Task: estimate the optB86b-vdW on r2SCAN geometries result for a lithium-on-scandium substitution (Li_Sc) in Al3Sc (Pm-3m) (remark: not checked against measurements).
Answer: solution energy (against bulk Li and bulk Sc) 1.59 eV

Task: estimate the r2SCAN on r2SCAN+rVV10 geometries result for intact adsorbed acetylacetone (enol) on clean RuAl(110) (adsorption density 1.00 nm⁻²).
Answer: work function with the adsorbate 3.85 eV

Q: What does r2SCAN+rVV10 give for a 3-atom Pd cluster on α-cristobalite SiO2(101) with 4.9 single silanols per nm² (lowest form found, unreacted with the surface) (remark: this method missed its lab check; rests on an intact structure that is metastable against reacting with the surface; this method wrongly makes the bulk metal magnetic)?
A: The energy per atom relative to the bulk metal is 2.46 eV.

Task: estimate the optB88-vdW//r2SCAN+rVV10 result for the reaction N-H* + HfCl4 → N-HfCl3* + HCl at a full inhibitor layer of CF3COOH (bound by CF3COOH + NH2* → C2O2F3* + NH3; 3.4 per nm²) on amorphous Si3N4 with surface densities of 4.3 NH2 and 4.3 NH per nm² (in-plane cell area 1.16 nm²) (remark: not checked against measurements; its edge-sharing tetrahedra may be unusually reactive; one patch of a glass that a learned potential made; the slab has a lower form).
Answer: reaction energy (from the separated reactants to the adsorbed products) 0.22 eV and reaction energy (from the separated reactants to the separated products) 0.12 eV

Q: What does rev-vdW-DF2//r2SCAN+rVV10 give for the reaction MoCl5 → MoCl4* + Cl* at a full inhibitor layer of tris(dimethylamino)(methyl)silane (bound by SiMe(NMe2)3 → SiC5H15N2* + C2H6N*; 1.3 per nm²), less one molecule per cell, on bare Mo(110) slab (in-plane cell area 1.54 nm²) (remark: not checked against measurements; other bonds change too)?
A: The reaction energy (from the separated reactants to the adsorbed products) is -7.46 eV.

Task: estimate the detailed balance with unit sticking on r2SCAN+rVV10//rev-vdW-DF2 result for Si2H6 on Cu(111) (remark: the same calculation in rev-vdW-DF2 missed its lab check on binding energies; an adsorbate has partly split).
Answer: log10 of the desorption rate constant in s⁻¹ (200 °C) 0.7, log10 of the desorption rate constant in s⁻¹ (300 °C) 3.4 and log10 of the desorption rate constant in s⁻¹ (400 °C) 5.4

Q: What does r2SCAN+rVV10//rev-vdW-DF2 give for the reaction H2* + Cl* → HCl* + H* on Si-terminated ZrSi2(021) (axes c < a < b) (remark: the same calculation in rev-vdW-DF2 missed its lab check)?
A: The activation barrier from the separately adsorbed reactants is 1.40 eV.

Q: What does LAK on r2SCAN geometries give for an O atom (bonded to 1 In, 1 Ga and 1 Zn; 3.39 Å from the defect) at an O vacancy holding one H (charge -1; as H on metal; the missing O was bonded to 3 In and 1 Ga; nearest metals Ga at 1.5 Å, Zn at 1.9 Å, Ga at 2.2 Å, Zn at 3.2 Å and Ga at 3.3 Å) in amorphous InGaZnO4 (remark: such values missed their lab check; a learned potential made the glass; metals trap two of the electrons, and in HSE06 such forms are almost never as stable as charge +1)?
A: The quadrupole coupling C_Q of ¹⁷O is 3.95 MHz.